Q: What does DFT (PBEsol) give for Co2AgCu2 [R-3m]?
A: The crystal density is 9.625 g/cm3, the mean NN distance is 2.509 Å, the a-axis lattice constant is 2.573 Å, the unit cell dimension c is 31.85 Å and the average Ag-site bond length (12 nearest neighbors) is 2.650 Å.

Q: What does DFT (r2SCAN) give for V6GaN [R-3]?
A: The crystal density is 6.423 g/cm3, the mean NN distance is 2.059 Å, the a-axis lattice constant is 7.250 Å, the unit cell dimension c is 6.634 Å and the average V-site bond length (first coordination sphere) is 1.977 Å.

Task: estimate the DFT (r2SCAN) result for NiRuF6 [P312].
Answer: crystal density 4.916 g/cm3, mean NN distance 1.942 Å, a-axis lattice constant 4.814 Å, unit cell dimension c 4.607 Å and average Ru-site bond length (6 nearest neighbors) 1.935 Å

Q: What does DFT (r2SCAN) give for Ni3In4Sn [P4mm]?
A: The crystal density is 8.643 g/cm3, the mean NN distance is 2.763 Å, the a-axis lattice constant is 3.141 Å, the unit cell dimension c is 14.69 Å and the average Ni-site bond length (first coordination sphere) is 2.835 Å.

Q: What does hybrid DFT (HSE06) give for CaSc2FeO6 [R-3]?
A: The crystal density is 3.987 g/cm3, the mean NN distance is 1.972 Å, the a-axis lattice constant is 5.500 Å, the unit cell dimension c is 13.44 Å and the average Ca-site bond length (6 nearest neighbors) is 2.320 Å.

Task: estimate the DFT (PBEsol) result for VMnCo4Ga2 [R-3m] (R-3m order with 50% unlike pairs).
Answer: crystal density 8.759 g/cm3, mean NN distance 2.421 Å, a-axis lattice constant 4.001 Å and unit cell dimension c 39.47 Å

Q: What does DFT (r2SCAN) give for Zr3P4 [I-43d]?
A: The crystal density is 5.374 g/cm3, the mean NN distance is 2.700 Å, the a-axis lattice constant is 7.891 Å and the average P-site bond length (9 nearest neighbors) is 2.810 Å.

Q: What does DFT (r2SCAN) give for Lu4Sb2BiAs [R3m] (R3m order with 30% unlike pairs)?
A: The crystal density is 9.420 g/cm3, the mean NN distance is 2.973 Å, the a-axis lattice constant is 4.229 Å and the unit cell dimension c is 83.81 Å.

Q: What does DFT (r2SCAN) give for Mg2HfO4 [C2/m]?
A: The crystal density is 5.468 g/cm3, the mean NN distance is 1.975 Å, the a-axis lattice constant is 10.95 Å, the lattice constant b is 3.290 Å, the unit cell dimension c is 5.117 Å and the angle β between the conventional lattice vectors a and c is 106.4 degrees.

Task: estimate the DFT (r2SCAN) result for MgSnN2 [R-3m].
Answer: crystal density 6.336 g/cm3, mean NN distance 2.224 Å, a-axis lattice constant 3.167 Å, unit cell dimension c 15.48 Å and average Sn-site bond length (6 nearest neighbors) 2.210 Å

Q: What does DFT (r2SCAN) give for Y4CoNi3Ga8 [Cm]?
A: The crystal density is 6.945 g/cm3, the a-axis lattice constant is 8.079 Å, the lattice constant b is 13.32 Å, the unit cell dimension c is 5.493 Å, the angle β between the conventional lattice vectors a and c is 111.7 degrees and the average Y-site bond length (first coordination sphere) is 3.159 Å.

Task: estimate the HSE06+D3 result for MgAl2SnO6 [P-3m1].
Answer: crystal density 4.333 g/cm3, mean NN distance 1.870 Å, a-axis lattice constant 3.070 Å, unit cell dimension c 13.75 Å and average Al-site bond length (4 nearest neighbors) 1.813 Å

Q: What does DFT (PBEsol) give for CaGaAl [P63/mmc]?
A: The crystal density is 3.509 g/cm3, the a-axis lattice constant is 4.490 Å, the unit cell dimension c is 14.83 Å and the average Al-site bond length (3 nearest neighbors) is 2.596 Å.

Task: estimate the DFT (r2SCAN) result for LuGe [Cmcm].
Answer: crystal density 9.810 g/cm3, mean NN distance 2.769 Å, a-axis lattice constant 4.137 Å, lattice constant b 10.45 Å, unit cell dimension c 3.878 Å and average Lu-site bond length (7 nearest neighbors) 2.953 Å

Q: What does DFT (r2SCAN) give for NbAu3Zn2 [P4/mmm]?
A: The crystal density is 13.85 g/cm3, the mean NN distance is 2.772 Å, the a-axis lattice constant is 2.969 Å, the unit cell dimension c is 11.08 Å and the average Au-site bond length (12 nearest neighbors) is 2.854 Å.

Q: What does DFT (r2SCAN) give for Zn6SnSSe6 [R3m]?
A: The crystal density is 4.642 g/cm3, the mean NN distance is 2.400 Å, the a-axis lattice constant is 3.993 Å, the unit cell dimension c is 79.01 Å and the average Zn-site bond length (6 nearest neighbors) is 3.116 Å.

Q: What does DFT (r2SCAN) give for RhAg2Cu3 [P3m1]?
A: The crystal density is 10.09 g/cm3, the mean NN distance is 2.607 Å, the a-axis lattice constant is 2.710 Å, the unit cell dimension c is 13.18 Å and the average Rh-site bond length (12 nearest neighbors) is 2.721 Å.

Q: What does DFT (r2SCAN) give for MgAl2SiO6 [R-3]?
A: The crystal density is 3.782 g/cm3, the mean NN distance is 1.829 Å, the a-axis lattice constant is 4.874 Å, the unit cell dimension c is 12.96 Å and the average Al-site bond length (3 nearest neighbors) is 1.831 Å.

Task: estimate the DFT (r2SCAN) result for hafnium monoxide [I41md].
Answer: crystal density 13.61 g/cm3, mean NN distance 2.286 Å, a-axis lattice constant 3.020 Å, unit cell dimension c 10.40 Å and average O-site bond length (6 nearest neighbors) 2.304 Å

Task: estimate the DFT (PBEsol) result for MnCo7 [Fm-3m] (+2% biaxial strain in the (001) plane).
Answer: crystal density 9.192 g/cm3, mean NN distance 2.446 Å, shortest Mn–X distance (X in the first shell) 2.446 Å, longest Mn bond length in the first coordination shell 2.497 Å and strain along the (001) plane normal -2.217 %

Q: What does r²SCAN+D3(BJ) give for Ti3S2Se2Te2 [P3m1]?
A: The crystal density is 4.929 g/cm3, the mean NN distance is 2.598 Å, the a-axis lattice constant is 3.490 Å, the unit cell dimension c is 19.83 Å and the average Ti-site bond length (6 nearest neighbors) is 2.600 Å.

Task: estimate the DFT (r2SCAN) result for pyrite-type platinum diphosphide.
Answer: crystal density 9.111 g/cm3, mean NN distance 2.252 Å, a-axis lattice constant 5.722 Å and average P-site bond length (4 nearest neighbors) 2.347 Å
Experiment gives it a density of 9.01 g/cm³ and a = 5.696 Å (Guinier X-ray powder diffraction).

Task: estimate the DFT (r2SCAN) result for Pd2Ni13 [P-1].
Answer: crystal density 9.651 g/cm3, mean NN distance 2.444 Å, a-axis lattice constant 5.591 Å, lattice constant b 5.632 Å, unit cell dimension c 6.150 Å and average Ni-site bond length (12 nearest neighbors) 2.506 Å

Q: What does DFT (r2SCAN) give for PtPd2Cu9 [I4/mmm] (I4/mmm order with 56% unlike pairs)?
A: The crystal density is 10.88 g/cm3, the mean NN distance is 2.596 Å, the a-axis lattice constant is 5.198 Å and the unit cell dimension c is 22.14 Å.